Simulation summary

Q: What does harmonic transition-state theory on optB88-vdW//rev-vdW-DF2 give for *MoO2Cl → *MoOCl + *O over Mo(321) (remark: the same calculation in rev-vdW-DF2 missed its lab check on barriers)?
A: The log10 k_fwd (s⁻¹) at 200 °C is 7.8, the log10 k_fwd (s⁻¹) at 300 °C is 8.6, the log10 k_fwd (s⁻¹) at 400 °C is 9.2 and the log10 of the reverse rate constant in s⁻¹ at 300 °C, per site at unit coverages is 5.1.